r2SCAN, at 300 K with vibrations gives Ga5Ni (#140) a r2SCAN volume at 300 K including vibrational effects of 16.04 Å3/atom.